DFT results

formula, space group, method, result
PbFeF5, "C2/c, no. 15", r²SCAN+U, crystal density 5.31 g/cc; E_hull (compound itself excluded from the hull) 35 meV per atom
Rb2CuMnO4, "I-4, no. 82", DFT (PBE), highest magnetic moment on any atom 1.49 Bohr magnetons; magnetization 0.17 T; energy of the lowest non-ferromagnetic order relative to the ferromagnetic state 8 meV per magnetic atom
Ba2CuSbO6, Fm-3m, r2SCAN meta-GGA, highest magnetic moment on any atom 0.90 Bohr magnetons; magnetization 0.00 T; energy of the lowest non-ferromagnetic order relative to the ferromagnetic state -75 meV per magnetic atom
Rb2O2, "Cmce, no. 64", HSE06 hybrid DFT, calculated E_gap 3.65 eV